Simulation summary

With AM05, we obtain for monoclinic PdNi7Ge4Si4 [Pm] (remark: doubtful: it includes the strain energy of another functional's geometry) a formation energy of -0.48 eV/atom.
With PBEsol, we obtain for Co3Ir [Pm-3m] a formation energy of 0.04 eV/atom.
With MACE-MPA-0 (machine-learned potential), we obtain for tetragonal RuO2 [I4_1/amd] a formation energy of -0.99 eV/atom. Measurements on RuO2 (tetragonal, P42/mnm) find a formation enthalpy of -305 kJ/mol (298 K).
With LDA, we obtain for rhombohedral PbHgS2 [R3m] (remark: doubtful: it includes the strain energy of another functional's geometry) a formation energy of -0.31 eV/atom.